We ran PBEsol (partly with r²SCAN force constants) + T-matrix and Boltzmann transport on a Fe interstitial defect in boron nitride in F-43m (charge state +2, free-carrier scattering neglected, defect concentration 1 × 10²⁰ cm⁻³) (remark: the same calculation in r2SCAN missed its lab check on dopants that give free carriers; the defect's scattering is probably a little low; from a small supercell, whose images affect the defect strongly; rough, as an atom is too loosely held to be harmonic) and found that its relative reduction in κph (300 K) is 81 % and its increase in inverse thermal conductivity at 300 K is 4.9 m K/kW. When the reaction CCHCHCHC* → CHCHCHC* + C* on Ru/Si-terminated CsCl-type RuSi(110) is calculated with harmonic transition-state theory on optB88-vdW//rev-vdW-DF2 (remark: the same calculation in rev-vdW-DF2 missed its lab check on barriers), the base-10 logarithm of the forward reaction rate constant in s⁻¹ at 200 °C is -4.3, the base-10 logarithm of the forward reaction rate constant in s⁻¹ at 300 °C is -1.3, the base-10 logarithm of the forward reaction rate constant in s⁻¹ at 400 °C is 0.8 and the log10 of the site-normalized backward rate constant in s⁻¹ at unit coverages, 300 °C is 5.4. When gaseous Hf(nPr)Cl3 is calculated with PBE0-D3(BJ), the interatomic distance between the central hafnium atom and the carbon atom of the ligand is 2.162 angstrom, the interatomic distance between the central hafnium atom and the chlorine atom of the ligand is 2.316 angstrom, the IAO charge on the central Hf is 1.29 e and the Bader charge of the central Hf atom is 2.36 e. We ran rev-vdW-DF2 on CCH2CHC(ads) → CCHCHC(ads) + H(ads) on the Ir(111) surface and found that its transition-state C–H bond length for the bond being broken is 1.47 angstrom, its magnitude of the imaginary vibrational wavenumber at the saddle point, slab kept rigid is 719 cm⁻¹, its net adsorbate charge at the transition state from Bader analysis is -0.62 e and its ZPE correction to the forward barrier is -0.15 eV. When HF attack on a SiF3-OSi(OSiH3)3 cluster representing SiO2 with Si–O bond rupture in aqueous medium (plus 3 explicit H2O, etchant conc. 1 M, proceeding associatively) is calculated with r²SCAN-D4/SMD//B3LYP-D4 (remark: this method missed its lab check), the free energy of the fourth transition state (Si–O bond breaking with hydrogen transfer) with respect to the isolated reactants at 25 °C is 19.9 kJ mol⁻¹ and the Gibbs free energy of the product complex relative to the separated reactants at 25 °C is 2.3 kJ mol⁻¹. When the Ga self-interstitial in gallium monophosphide (Q = 0, S = 1/2, point group ~Cs) is calculated with DD-PBE0 on HSE06 geometries (remark: this charge is never the stable one; the state is in doubt), the total spin population on the Ga atoms is 0.65 electrons and the total spin population on the P atoms is 0.36 electrons. When Al7Au3Lu in R-3c (r2SCAN-relaxed structure) is calculated with HSE06 + Boltzmann transport with a constant relaxation time (remark: the same calculation in r2SCAN missed its lab check on Hall coefficients for a constant mean free path; so anisotropic that a polycrystal's value can lie far from the mean), the normal Hall coefficient at 295 K (low field along a, negative for n-type conduction) is 8.47 ×10⁻¹⁰ m³/C, the low-field ordinary RH (295 K, H ∥ c) is 0.666 ×10⁻¹⁰ m³/C and the direction-averaged ordinary low-field Hall coefficient RH at 295 K (negative for electrons) is 5.87 ×10⁻¹⁰ m³/C. When the aqueous cleavage of the Si-Cl bond of Si(OSiH3)2(OH)-Cl (a cluster model of SiO2 with leftover Cl) by water (helped by HF) (plus 3 explicit H2O, etchant conc. 1 M, proceeding associatively) is calculated with ωB97M-V/SMD//B3LYP-D4 (remark: this method missed its lab check), the E_elec(RC) rel. to isolated reactants is -35.8 kJ mol⁻¹, the ΔE_elec of TS1 (Si–O formation, H transfer) vs. separated reactants is -21.3 kJ mol⁻¹, the adduct-intermediate electronic energy measured from the reactants at infinite separation is -35.1 kJ mol⁻¹, the electronic energy of TS2 (Si-Cl bond cleavage and H transfer) relative to the separated reactants is -31.6 kJ mol⁻¹ and the electronic energy of the product complex relative to the isolated reactants is -72.7 kJ mol⁻¹. We ran optB88-vdW//rev-vdW-DF2 on the reaction Rh(acac)(cod)* → Rh(cyclo[CH2CH2CHCHCH2CHCHCH])(acac)* + H* on Rh(111) precovered with 2.5 CH3 per nm² (1.57 nm² cell, acac: acetylacetonate, cod: 1,5-cyclooctadiene) (remark: the same calculation in rev-vdW-DF2 missed its lab check on clean surfaces' barriers; the search may have missed a lower arrangement of the layer; any barrier to entering the layer is left out) and found that its apparent activation barrier, referenced to the gas-phase reactant is -2.07 eV. We ran RPBE//r²SCAN+rVV10 on the reaction MoF6 → MoF5* + F* (with further changes of bonds) on bare C54-TiSi2(001) slab (slab cell with a surface area of 1.57 nm²) (remark: not checked against measurements; other bonds change too; the slab has a lower form) and found that its energy of the adsorbed products relative to the separated reactants is -3.77 eV. When the reaction O-H* + Ta(NMe2)5 → O-Ta(NMe2)4* + HNMe2 (Ta(NMe2)5 = pentakis(dimethylamido)tantalum) at a full inhibitor layer of acetic acid (bound by AcOH + OH* → C2H3O2* + H2O; 0.7 per nm²) on methylated a-SiO2 slab modeling SiOCH, bearing 2.8 Si-CH3 groups and 1.4 OH groups per nm² (1.45 nm² supercell, gas pressure 10 Pa) is calculated with transition-state theory on optB88-vdW//r²SCAN+rVV10 (remark: not checked against measurements; one patch of a glass that a learned potential made; the slab may have a lower form; with estimated vibrations), the Arrhenius Ea of the reaction from the adsorbed state at 250 °C is 0.81 eV, the decadic logarithm of the rate coefficient in s⁻¹ for reaction out of the adsorbed state at 250 °C is 6.1, the decadic logarithm of the reverse reaction rate constant, k in s⁻¹, at 250 °C is 4.3 and the log10 of the probability of reaction per gas-surface collision at 250 °C is -5.7. When the reaction CN* → C* + N* on Mo/Si-terminated tetragonal MoSi2(110) is calculated with rev-vdW-DF2, the transition-state C–N bond length for the bond being broken is 2.00 angstrom, the magnitude of the imaginary vibrational wavenumber at the saddle point, slab kept rigid is 447 cm⁻¹, the net adsorbate charge at the transition state from Bader analysis is -2.54 e and the ZPE correction to the forward barrier is -0.04 eV. We ran transition-state theory on rev-vdW-DF2//r²SCAN+rVV10 on WF6 adsorbed on a full inhibitor layer of aniline (bound by aniline → C6H6N* + ½ H2; 4.5 per nm²), less one molecule per cell, on clean (100) surface of TiN (slab cell with a surface area of 1.78 nm²) (remark: not checked against measurements; it binds more strongly between the inhibitors; the adsorbed precursor is ionized, so this holds only at about one per cell; with estimated vibrations) and found that its Ea(molecular desorption, 400 °C) in the Arrhenius rate law is 0.47 eV, its lg(k_des/s⁻¹), molecular desorption, T = 250 °C is 10.9, its lg(k_des/s⁻¹), molecular desorption, T = 400 °C is 12.0 and its lg(k_des/s⁻¹), molecular desorption, T = 550 °C is 12.6. When Al(CH3)2Br(ads) → Al(CH3)2(ads) + Br(ads) on the Mo(321) surface is calculated with r²SCAN+rVV10//rev-vdW-DF2 (remark: the same calculation in rev-vdW-DF2 missed its lab check; the barrier may be too low, as DFT didn't follow the whole path), the Ea from the adsorbed reactant is 0.19 eV and the apparent activation barrier, referenced to the gas-phase reactant is -3.10 eV. When gaseous AsH(OH) (name: hydrido(hydroxo)arsenic) is calculated with ωB97X-D3(BJ), the center-to-ligand As-H separation is 1.522 angstrom, the As-O internuclear distance is 1.792 angstrom and the bond angle ∠(H–As–O) is 92 °. When an In atom (bonded to 5 O; to 6 O without the defect; 2.46 Å from the defect) at an O vacancy (charge +2; the missing O was bonded to 2 In and 1 Ga; nearest metals Ga at 1.8 Å, In at 2.5 Å, In at 2.6 Å, In at 2.9 Å and In at 3.4 Å) in amorphous In-Ga oxide (In:Ga = 2:1) is calculated with LAK on r²SCAN geometries (remark: such values missed their lab check, which had only other elements; a learned potential made the glass; includes a lasting rearrangement of the glass; the sign means little, as η is near 1), the ¹¹⁵In quadrupolar coupling constant C_Q is -256 MHz.